First-principles data

According to LDA+U, the point defect Ge_Ga in ZnGaNO (space group Pca2_1) (1 of 8 replaced) has a calculated widest gap near the Fermi level of 1.375 eV and a calculated gap between filled and empty levels of 0.000 eV.
According to DFT-PBEsol, a PdSnS(001) slab (space group P2_13) (9.2 Å thick film) has a surface energy of 0.81 J/m2.